Computed values

r2SCAN+rVV10 predicts that Y5SnS5 [C2/m] has a wavelength at the reflectance minimum of 480 nm and a reflectivity at the dip wavelength of 21 %.
r2SCAN gives Mg2Cu2In [C2/m] a wavelength at the reflectance minimum of 600 nm and a reflectivity at the dip wavelength of 58 %.
r2SCAN gives YHf2Ru3 [P4/mmm] a wavelength at the reflectance minimum of 430 nm and a reflectivity at the dip wavelength of 41 %.
r2SCAN gives YAgAuZn [F-43m] a wavelength at the reflectance minimum of 420 nm and a reflectivity at the dip wavelength of 33 %.
r2SCAN gives Mg2Ag3Al [Cmmm] a wavelength at the reflectance minimum of 740 nm and a reflectivity at the dip wavelength of 57 %.
r2SCAN gives CaIr3Sn7 [R-3c] a wavelength at the reflectance minimum of 560 nm and a reflectivity at the dip wavelength of 49 %.
r2SCAN predicts that ZrCuInGa [Pmmm] has a wavelength at the reflectance minimum of 660 nm and a reflectivity at the dip wavelength of 47 %.
r2SCAN predicts that CaZnGa6 [P4/mmm] has a wavelength at the reflectance minimum of 670 nm and a reflectivity at the dip wavelength of 63 %.
r2SCAN gives Y4NiRh [C2/c] a wavelength at the reflectance minimum of 470 nm and a reflectivity at the dip wavelength of 45 %.
r2SCAN predicts that ordered ScSe0.5S0.5 [P6_3/mmc] has a wavelength at the reflectance minimum of 390 nm and a reflectivity at the dip wavelength of 14 %.
r2SCAN predicts that NiPdPtIn [F-43m] has a wavelength at the reflectance minimum of 620 nm and a reflectivity at the dip wavelength of 49 %.
r2SCAN gives Mn2Ni3Ga [P-3m1] a wavelength at the reflectance minimum of 430 nm and a reflectivity at the dip wavelength of 38 %.
r2SCAN+rVV10 gives Sr3In4Bi4 [Immm] a wavelength at the reflectance minimum of 700 nm and a reflectivity at the dip wavelength of 51 %.
r2SCAN gives Hf2NbIn [P4/mmm] a wavelength at the reflectance minimum of 520 nm and a reflectivity at the dip wavelength of 45 %.
r2SCAN predicts that MgPdZn2 [Pmmn] has a wavelength at the reflectance minimum of 480 nm and a reflectivity at the dip wavelength of 49 %.
r2SCAN predicts that SrPtSbO6 [P312] has a wavelength at the reflectance minimum of 610 nm and a reflectivity at the dip wavelength of 9 %.